Calculated properties

Calculations on tetrakis(tert-butoxo)hafnium adsorbed on bare TiN(100) surface (1.78 nm² cell) with transition-state theory on optB88-vdW//r2SCAN+rVV10 (remark: not checked against measurements) yield an E_a(molecular desorption, 250 °C) in the Arrhenius rate law of 3.40 eV, a log10 k_des (k_des in s⁻¹) for desorption of the intact molecule at 150 °C of -15.3, a log10 k_des (k_des in s⁻¹) for desorption of the intact molecule at 250 °C of -7.5, a log10 k_des (k_des in s⁻¹) for desorption of the intact molecule at 350 °C of -2.2 and a log10 k_des (k_des in s⁻¹) for desorption of the intact molecule at 450 °C of 1.5. With transition-state theory on r2SCAN+rVV10, we obtain for bis(ethylcyclopentadienyl)ruthenium adsorbed on a full inhibitor layer of octylphosphonic acid (bound by OctPO3H2 + OH* → PC8H18O3* + H2O; 4.1 per nm²), less one molecule per cell, on amorphous SiO2 surface bearing 4.1 OH groups per nm² (1.45 nm² cell) (remark: not checked against measurements; one patch of a glass that a learned potential made; the reference layer relaxed to a lower form; the slab has a lower form; with estimated vibrations) an E_a(molecular desorption, 250 °C) in the Arrhenius rate law of 0.62 eV, a log10 of the frequency factor for molecular desorption in s⁻¹ at 250 °C of 18.2, a log10 k_des (k_des in s⁻¹) for desorption of the intact molecule at 150 °C of 10.8 and a log10 k_des (k_des in s⁻¹) for desorption of the intact molecule at 250 °C of 12.2. Calculations on tricarbonyl(trimethylenemethane)ruthenium adsorbed on a full inhibitor layer of butyl(dimethylamino)dimethylsilane (bound by SiMe2(nBu)(NMe2) → SiC8H20N* + ½ H2; 1.3 per nm²), less one molecule per cell, on bare Cu(111) (1.48 nm² cell) with transition-state theory on rev-vdW-DF2//r2SCAN+rVV10 (remark: not checked against measurements; with estimated vibrations) yield an E_a(molecular desorption, 250 °C) in the Arrhenius rate law of 0.58 eV, a log10 k_des (k_des in s⁻¹) for desorption of the intact molecule at 150 °C of 11.1 and a log10 k_des (k_des in s⁻¹) for desorption of the intact molecule at 250 °C of 12.5. With transition-state theory on rev-vdW-DF2//r2SCAN+rVV10, we obtain for tricarbonyl(cycloheptatriene)molybdenum adsorbed on a full inhibitor layer of aniline (bound by aniline → C6H6N* + ½ H2; 2.7 per nm²) on bare W(110) (1.48 nm² cell) (remark: not checked against measurements; with estimated vibrations) an E_a(molecular desorption, 250 °C) in the Arrhenius rate law of 0.54 eV, a log10 k_des (k_des in s⁻¹) for desorption of the intact molecule at 150 °C of 11.5 and a log10 k_des (k_des in s⁻¹) for desorption of the intact molecule at 250 °C of 12.7.